DFT results

Formula & System & Functional & Remark & Total energy difference with respect to the wurtzite phase [meV per formula unit] \\
\hline
Ca/Zr co-substituted Al$_{0.75}$Sc$_{0.25}$N in the layered hexagonal phase, kept flat, with cation-site fractions of 8.33% and 8.33%, respectively & zero external stress, random alloy modelled by one Al$_{28}$Sc$_{12}$Zr$_4$Ca$_4$N$_{48}$ SQS & r2SCAN meta-GGA & not checked against measurements & 90.5 \\
rock salt Al0.67Sc0.33N with Ca on 2.08% of the cation sites and Si on 2.08% of the cation sites & stress-free, one quasi-random Al30Sc16SiCaN48 cell & r2SCAN meta-GGA & the same calculation in r2SCAN+rVV10 missed its lab check & 172.1 \\
Ga/Lu co-doped rocksalt AlN with 4.17% Ga and 4.17% Lu on the cation sites & zero external stress, random alloy modelled by one Al$_{44}$Ga$_2$Lu$_2$N$_{48}$ SQS & r2SCAN meta-GGA & the same calculation in r2SCAN+rVV10 missed its lab check & 381.8 \\
B/Gd co-substituted AlN in the layered hexagonal phase, kept flat, with cation-site fractions of 8.33% and 8.33%, respectively & zero external stress, random alloy modelled by one Al$_{40}$B$_4$Gd$_4$N$_{48}$ SQS & r2SCAN meta-GGA & not checked against measurements & 290.7 \\
cubic zinc-blende GaN with 25% of the cations substituted by Zn and 25% by Sn & zero external stress, random alloy modelled by one Ga$_{24}$Zn$_{12}$Sn$_{12}$N$_{48}$ SQS & HSE06 on r2SCAN+rVV10 geometries & not checked against measurements & 6.8 \\
cubic zinc-blende AlN with 12.5% of the cations substituted by Li and 12.5% by V & zero external stress, random alloy modelled by one Al$_{36}$Li$_6$V$_6$N$_{48}$ SQS & r2SCAN+rVV10 & not checked against measurements; a structure wasn't relaxed in its final electronic state; a structure has almost no gap, so the k-mesh may be too coarse; sensitive to the k-mesh or electronic state & -23.3 \\
cadmium-doped zinc blende ZnS, 50 at.% on the cation sublattice & zero external stress, random alloy modelled by one Zn$_{24}$Cd$_{24}$S$_{48}$ SQS & HSE06 on r2SCAN+rVV10 geometries & not checked against measurements & -1.5 \\
Li/Si co-substituted AlN in the layered hexagonal phase, kept flat, with cation-site fractions of 12.5% and 25%, respectively & zero external stress, random alloy modelled by one Al$_{30}$Si$_{12}$Li$_6$N$_{48}$ SQS & r2SCAN+rVV10 & not checked against measurements & 226.2 \\
cubic zinc-blende AlN with 4.17% of the cations substituted by Zn and 4.17% by Sn & zero external stress, random alloy modelled by one Al$_{44}$Zn$_2$Sn$_2$N$_{48}$ SQS & r2SCAN+rVV10 & not checked against measurements & 50.8 \\
Ca/Ge co-doped rocksalt AlN with 4.17% Ca and 4.17% Ge on the cation sites & zero external stress, random alloy modelled by one Al$_{44}$Ca$_2$Ge$_2$N$_{48}$ SQS & HSE06 on r2SCAN+rVV10 geometries & the same calculation in r2SCAN+rVV10 missed its lab check & 347.9 \\
cubic zinc-blende GaN with 16.7% of the cations substituted by Be and 16.7% by Ti & zero external stress, random alloy modelled by one Ga$_{32}$Be$_8$Ti$_8$N$_{48}$ SQS & r2SCAN meta-GGA & not checked against measurements & 6.5 \\
Be/Zr co-substituted AlN in the layered hexagonal phase, kept flat, with cation-site fractions of 12.5% and 12.5%, respectively & zero external stress, random alloy modelled by one Al$_{36}$Be$_6$Zr$_6$N$_{48}$ SQS & DFT (PBEsol) & not checked against measurements & 138.1 \\
layered hexagonal (held flat) AlN with Mg on 6.25% of the cation sites and compensating vacancies on 2.08% of the N sites & stress-free, one quasi-random Al45Mg3N47 cell & r2SCAN+rVV10 & not checked against measurements & 153.3 \\
Mg/Ti co-substituted Al$_{0.75}$Sc$_{0.25}$N in the layered hexagonal phase, kept flat, with cation-site fractions of 8.33% and 8.33%, respectively & zero external stress, random alloy modelled by one Al$_{28}$Sc$_{12}$Ti$_4$Mg$_4$N$_{48}$ SQS & HSE06 on r2SCAN+rVV10 geometries & not checked against measurements & 44.5 \\
Be/Zr co-doped rocksalt GaN with 4.17% Be and 4.17% Zr on the cation sites & zero external stress, random alloy modelled by one Ga$_{44}$Be$_2$Zr$_2$N$_{48}$ SQS & r2SCAN+rVV10 & this method missed its lab check & 804.4 \\
rock salt Al0.75Sc0.25N with As on 8.33% of the anion sites & zero external stress, random alloy modelled by one Al$_{36}$Sc$_{12}$N$_{44}$As$_4$ SQS & r2SCAN meta-GGA & the same calculation in r2SCAN+rVV10 missed its lab check & 341.6 \\